Calculations on the recoil ejection of SiBr from the surface of (111)-oriented Si slab terminated with one H per top atom and then given 5.2 Br-for-H substitutions per nm² (kick along the outward normal to the group SiBr as a whole, which has 3 Si-Si bonds to the surface and whose Si lies 2.23 Å below the highest atom, 1.15 nm² cell at 0 K) with DFT-r2SCAN (remark: this method missed its lab check on differences between elements' cohesive energies) yield a frozen-atom removal energy (to take neutral SiBr far away with every atom frozen) of 6.15 eV.